We ran HSE06+D3 on Br$_{2}$ICl (space group C2/m) ((001) plane strained biaxially by +3%) and found that its volume is 38 Å3/atom.
We ran HSE06 on VGe (space group P2$_{1}$3) and found that its volume is 14 Å3/atom.
When Ga3BN3P (space group P3m1) is calculated with rSCAN, the volume is 12 Å3/atom.
We ran LDA on ZnHgCdMg$_{2}$S$_{5}$ (space group Cm) and found that its volume is 22 Å3/atom.
We ran LDA on SnHfO$_{4}$ (space group Pmmm) and found that its volume is 12 Å3/atom.
When Fe$_{6}$BSiGe (space group P$\bar{6}$) is calculated with r2SCAN+rVV10, the volume is 11 Å3/atom.
When MoTiCN (space group P2/m) is calculated with PET-OMat-S (machine-learned potential), the volume is 10 Å3/atom.
When ScFr$_{3}$F$_{6}$ (space group I4/m) is calculated with BEEF-vdW, the volume is 25 Å3/atom.
When Ga$_{2}$InMg$_{9}$ (space group P4/mmm) is calculated with SevenNet-0 (machine-learned potential), the volume is 21 Å3/atom.
We ran PET-OMAD-S (machine-learned potential) on ordered In$_{0.5}$Ga$_{0.5}$Se (space group R3m) and found that its volume is 23 Å3/atom.
We ran r2SCAN on Ga$_{2}$PN (space group Pmc2$_{1}$) and found that its volume is 15 Å3/atom.
We ran PBEsol on CaLaYZn (space group I4/mmm) and found that its volume is 30 Å3/atom.
We ran HSE06 on AlHfSe (space group P4/nmm) and found that its volume is 19 Å3/atom.
We ran r2SCAN on Lu6N3S2O (space group C2/m) and found that its volume is 15 Å3/atom.
When HfInNaF$_{6}$ (space group P312) is calculated with LDA (remark: doubtful: it relaxed to a cell whose proportions differ from the given one's by over 8%), the volume is 16 Å3/atom.
We ran rVV10 on GaAlCr$_{2}$S$_{6}$ (space group Cm) and found that its volume is 20 Å3/atom.
When Ni$_{4}$PdFe (space group F$\bar{4}$3m) is calculated with r2SCAN, the volume is 12 Å3/atom.
We ran HSE06 on tricopper germanide (Cu$_{3}$Ge) (space group Pm$\bar{3}$m) and found that its volume is 13 Å3/atom.
When Sc3CuIn3Si2 (space group P-62m) is calculated with r2SCAN+D3(BJ)-ATM+SOC, the volume is 19 Å3/atom.
When InIrZrMg (space group F$\bar{4}$3m) ((001) plane strained biaxially by +1.5%) is calculated with optB88-vdW, the volume is 18 Å3/atom.
We ran PBEsol on InCuNi (space group Imma) and found that its volume is 16 Å3/atom.
When ScPtNiZn (space group I-4m2) is calculated with HSE06, the volume is 15 Å3/atom.
When Zn$_{3}$Hg$_{2}$S$_{4}$Se (space group Imm2) is calculated with Stillinger-Weber (force field), the volume is 22 Å3/atom.
When TiNiCo5 (space group P4/mmm) is calculated with r2SCAN (remark: doubtful), the volume is 12 Å3/atom.